Simulation summary

formula & case & functional & remark & core-level C 1s binding energy (from the vacuum level of the adsorbate-free surface, calibrated to one measured line) [eV] \\
\hline
OH-terminated α-cristobalite SiO2(101) bearing 4.9 single Si–OH groups per square nanometer & C atom (bonded to 3 C and La; one of 3 alike) of intact adsorbed La(iPrCp)3, at a coverage of 0.61/nm² & PBEsol ΔSCF on r2SCAN+rVV10 geometries & its lab check passed, but had no case like this; less sure, as electrons probably drifted into a level that the hole pulls down & 289.10 \\